First-principles data

r2SCAN ΔSCF on r2SCAN+rVV10 geometries run on bare Mo(110), surface Mo atom (bonded to H and 10 Mo, and to B of the adsorbate; 0.1 Å above the adsorbate-free surface's top heavy atom; one of 3 alike) beside reacted B2H6 (split into B2H5 (on Mo) and H (on Mo)), coverage 0.89 per nm² (remark: its lab check passed, but had no case like this; other products may be lower) finished: EB(Mo 3d5/2) (EF = 0, calibrated to one experimental line) = 227.83 eV, Mo 3d5/2 BE shift from the substrate signal = -0.07 eV, initial-state term of ΔEB(Mo 3d5/2) relative to the substrate line = 0.04 eV, final-state term of ΔEB(Mo 3d5/2) relative to the substrate peak = -0.11 eV
hybrid DFT (HSE06) run on α-quartz SiO2, platinum interstitial, charge +1, spin 1/2, about C2 symmetry, nucleus: Si with 4 O at 1.59 to 1.68 Å, 2.92 Å from the atom with the most spin, mean of 2 alike finished: spin density integrated over the atom's Voronoi cell = 0.001 electrons
transition-state theory on RPBE//r2SCAN+rVV10 run on clean Si(001)-(2×1) surface, εxx = εyy = +3.0%, reaction Te (adatom) + Si (top layer) → Te (top layer) + Si (adatom) (an adatom's exchange into the top layer), 2.51 nm² cell (remark: not checked against measurements; a bare dimer is flat rather than buckled in some state; its electronic state is in doubt; on this stretched face a flat dimer may be lower) finished: log₁₀ of the first-order rate constant for crossing the barrier from the start of the path, in s⁻¹, at 400 °C = 2.6, log₁₀ of the first-order rate constant for crossing the barrier from the start of the path, in s⁻¹, at 600 °C = 5.0, log₁₀ of the first-order rate constant for crossing the barrier from the start of the path, in s⁻¹, at 800 °C = 6.5, log₁₀ of the first-order rate constant for crossing the barrier from the start of the path, in s⁻¹, at 1000 °C = 7.5
DFT (r2SCAN) run on a-InGaZnO (In:Ga:Zn = 2:1:2), Zn atom (neighbours O at 1.92, 1.92, 2.02 and 2.09 Å; nearest metal Zn at 2.98 Å; 2.65 Å from the defect) at interstitial H (charge +1; as a hydroxyl; nearest metals In at 2.6 Å, Zn at 2.7 Å, In at 2.7 Å, In at 2.7 Å and In at 2.8 Å) (remark: such values missed their lab check; a learned potential made the glass) finished: ⁶⁷Zn quadrupole coupling C_Q (eQV_zz/h) = -26.5 MHz, EFG asymmetry parameter η = 0.81
r2SCAN+rVV10 run on B3-type AlN:Ge with cation-site occupancies of 12.5% Ge and 4.17% compensating vacancies, stress-free, one quasi-random Al40Ge6N48 cell finished: ECN of Al = 3.9, mean bond length of aluminum atoms = 1.886 angstrom, ECN of Ge = 3.9, mean bond length of germanium atoms = 1.864 angstrom, ECN of N = 3.8, mean bond length of nitrogen atoms = 1.884 angstrom
DFT (r2SCAN) run on cubic Cu in No. 225, under a constant hydrostatic pressure of 4 GPa, in tension along [100], other stresses relaxed, stress and strain counted from the hydrostatic state (remark: past the first instability in r2SCAN) finished: true tensile stress σ at ε = 10% = 11.5 GPa, true tensile stress σ at ε = 12.5% = 14.7 GPa, true tensile stress σ at ε = 15% = 17.8 GPa, true tensile stress σ at ε = 17.5% = 20.7 GPa, true tensile stress σ at ε = 20% = 23.4 GPa, true tensile stress σ at ε = 22.5% = 25.7 GPa
rev-vdW-DF2 on r2SCAN+rVV10 geometries run on vitreous Al2O3, reaction Al-O + H2S → Al-SH + H-O of one molecule with one Al-O bond, at the bond with the lowest transition state found (remark: barely checked against measurements; a learned potential made the glass; probably about 0.2 eV too low, to judge by coupled cluster on molecules; the search is unsure in glasses with a metal; the molecule may have easier ways to react; the attacked bond doesn't fully break; a higher saddle may lie on the way) finished: activation energy Ea from the lowest-energy pre-reaction state at the bond = 0.33 eV
ωB97X-D3(BJ) run on transition state of the gas-phase reaction Si(CH3)3(N(CH3)2) + Si(O)(OSiH3)3 → Si(CH2)(CH3)2(N(CH3)2) + Si(OH)(OSiH3)3, doublet path; second reactant: a molecular model of a non-bridging oxygen, which is an Si-O radical; surface modeled: silica finished: C···H separation in the bond undergoing cleavage = 1.17 angstrom, MBO(C–H) for the breaking bond = 0.71, d(O–H) of the forming bond = 1.44 angstrom, MBO of the forming O–H bond = 0.22
transition-state theory on HSE06-D3(BJ)//r2SCAN+rVV10 run on a-HfO2 slab with 6.7 surface OH per nm², tetrakis(dimethylamido)hafnium adsorbed on a full inhibitor layer of ethanethiol (bound by EtSH + OH* → C2H5S* + H2O; 3.3 per nm²), less one molecule per cell,, 1.19 nm² cell (remark: not checked against measurements; one patch of a glass that a learned potential made; with estimated vibrations) finished: Arrhenius Ea for molecular desorption at 250 °C = 1.35 eV, log10 of the molecular desorption rate constant in s⁻¹ at 150 °C = 3.0, log10 of the molecular desorption rate constant in s⁻¹ at 250 °C = 6.1, log10 of the molecular desorption rate constant in s⁻¹ at 350 °C = 8.2
DFT (r2SCAN) run on 4H-SiC, phosphorus-carbon pair (P_Si–C_i), 4H polytype, charge 0, Cs symmetry, local vibrational mode: the 3rd highest of 4, mostly of atoms other than the defect's C and P, in a phonon gap finished: fraction of the mode's kinetic energy on a Si atom 2.22 Å from the defect's C atom = 0.05
LAK run on full-Heusler LuNi2Sn, r2SCAN structure finished: vF (Fermi-surface average) = 4.22 ×10⁵ m/s
ωB97M-V with measured sublimation enthalpies and rev-vdW-DF2's formation energy of the solid run on reaction 1/2 [RhCl3]2(g) + 3 SiH3Cl(g) → RhSi(s) + 2 SiHCl3(g) + 7/2 H2(g) (remark: this method missed its lab check) finished: reaction enthalpy at 298 K = -6.94 eV
DFT (PBEsol) run on cubic ZrN in No. 225, random vacancies on the N sublattice, 12.0 per 100 lattice sites, or 24% of the N sites finished: DOS at EF = 0.41 states/(eV atom)
rev-vdW-DF2//r2SCAN+rVV10 run on HfCp(NMe2)3 adsorbed on diamond(100)-(2×1), with one H on each dimer atom, coverage 0.99 per nm², intact (remark: not checked against measurements) finished: electronic adsorption energy ΔE_ads, exothermic negative = -0.64 eV
r2SCAN+rVV10 run on Hf0.5Zr0.5O2:Cd (Pca2₁, 3.12% cation-site substitution, 1.56% of O sites vacant for charge balance), stress-free, one quasi-random Zr16Hf15CdO63 cell (remark: not checked against measurements) finished: a-axis lattice parameter = 5.250 angstrom, cell length b = 5.042 angstrom, unit-cell edge c = 5.082 angstrom
ωB97X-V run on transition state of the gas-phase reaction MoOF4 + Si(OH)3(Si(OH)3) → MoO(Si(OH)3)F3 + SiF(OH)3, singlet path; second reactant: a molecular model of an oxygen vacancy, which is an Si-Si bond; surface modeled: silica (remark: another of the model's groups binds in the highest saddle, which may lie too low) finished: d(Si–F) of the forming bond = 1.69 angstrom, MBO of the forming Si–F bond = 0.76
r2SCAN+rVV10 run on bare Ni(111), reaction MoO2Cl2 → MoO2Cl* + Cl* (dissociative adsorption), 0.83 nm² cell finished: ΔZPE of reaction (separated reactants → product) = -0.01 eV
transition-state theory on ωB97M-V//r2SCAN+rVV10 run on amorphous Si3N4 with 4.3 NH2 and 4.3 NH per 100 Å² of surface, HfCl4 adsorbed on a full inhibitor layer of 1,2-ethanedithiol (bound by ethanedithiol + NH2* → C2H5S2* + NH3; 3.4 per nm²), 1.16 nm² cell, gas at 10 Pa (remark: not checked against measurements; one patch of a glass that a learned potential made; the reference layer relaxed to a lower form; the slab has a lower form; with estimated vibrations) finished: log10 θ_mol,eq (fractional, non-reactive) at 250 °C = -1.5
ωB97M(2)//PBE0-D3(BJ) run on gas-phase reaction Ge(dmamp)2 + NH3 → Ge(NH2)(dmamp) + Hdmamp, dmamp: 1-dimethylamino-2-methyl-2-propoxo (remark: not checked against measurements) finished: ΔrH(298 K) = 68.5 kJ/mol
ωB97M-V//ωB97X-D3(BJ) run on gas-phase dissociation RuMeCl⁻ → RuMe⁻ + Cl (remark: not checked against measurements; spin-contaminated) finished: 0 K dissociation energy = 5.16 eV
r2SCAN+rVV10 with HSE06 band edges run on 2H-WSe2, hydrogen interstitial (remark: such peaks were too low in GaN; not checked against measurements) finished: photoluminescence peak energy for radiative recombination of a valence-band hole with the defect in charge state 0 = 0.99 eV
harmonic transition-state theory on r2SCAN+rVV10//rev-vdW-DF2 run on CH3CH2OH(ads) → CH3CHOH(ads) + H(ads) on Ir(111) at a F precoverage of 11.6 nm⁻², 1.03 nm² cell (remark: the same calculation in rev-vdW-DF2 missed its lab check on clean surfaces' barriers; any barrier to entering the layer is left out) finished: log10 of the reactive sticking coefficient at 300 °C, neglecting site blocking by the layer = 0.0
harmonic transition-state theory on r2SCAN+rVV10//rev-vdW-DF2 run on the reaction SiHI2* → SiI2* + H* on Ni/Si-terminated NiSi(010) (axes b < a < c) (remark: the same calculation in rev-vdW-DF2 missed its lab check on barriers; the barrier may be far too high, as the path may not begin at the reactant's lowest pose) finished: log10 of the reverse rate constant in s⁻¹ at 300 °C, per site at unit coverages = 2.5
B3LYP-D4/C-PCM run on second transition state in the aqueous cleavage of the Si-O bond of Si(OH)3-OSi(OH)3 (a cluster model of SiO2) by F⁻ with NH4⁺, 3 further explicit waters, etchant at 1 mol/L, its parts already together, associative path; at this point: Si-O breaks finished: r(Si–O_leaving) = 2.338 angstrom, magnitude of the imaginary wavenumber = 116 cm^-1